| formula | system | method | remark | result |
|---|---|---|---|---|
| amorphous SiO₂ with 4.1 OH/nm² | Mo(CO)6 adsorbed on a full inhibitor layer of bis(dimethylamino)dimethylsilane (bound by SiMe2(NMe2)2 + H* → SiC4H12N* + C2H7N; 2.1 per nm²), 1.45 nm² of surface per supercell | r²SCAN+rVV10 | not checked against measurements; one patch of a glass that a learned potential made; the slab has a lower form | molecular adsorption energy, E(surface + molecule) − E(surface) − E(molecule) -0.55 eV |
| InGaZnO₄ (amorphous, low density, 5.24 g/cm³) | 13 O atoms (those within 4 Å of the defect) at an O vacancy holding one H (charge +1; as H on metal; the missing O was bonded to 1 In, 1 Ga and 1 Zn; nearest metals Zn at 1.8 Å, In at 2.0 Å, Ga at 2.8 Å, Zn at 3.0 Å and Zn at 3.3 Å) | r2SCAN | not checked against measurements; a learned potential made the glass; the structure isn't a minimum in HSE06; without the cell's charged background, about 0.2 eV higher per unit of positive charge | site-averaged initial-state O 1s CLBE shift relative to the same sites without the defect 0.06 eV |